First-principles data

According to r2SCAN+rVV10 with HSE06 band edges, an interstitial zinc atom in 2H-tungsten disulfide (P6$_{3}$/mmc) (remark: further charges may be stable) has a zero-phonon transition energy for hole capture by the q = 0 defect of 0.86 eV, a structural relaxation energy after a defect of charge 0 captures a hole of 0.03 eV, an E$_{em}$ (radiative h⁺ capture, initial charge 0) of 0.83 eV and an emission FWHM at 300 K for hole capture in charge state 0 of 0.09 eV.
According to r2SCAN with HSE06 band edges, an oxygen interstitial in La$_{3}$AgO$_{6}$ (P2/m) has a (2+/+) charge transition level above the VBM of 0.80 eV, a (2+/+) charge transition level below the CBM of 1.66 eV, a (+/0) charge transition level above the VBM of 1.05 eV, a (+/0) charge transition level below the CBM of 1.42 eV, a (0/-) charge transition level above the VBM of 1.59 eV and a (0/-) charge transition level below the CBM of 0.87 eV.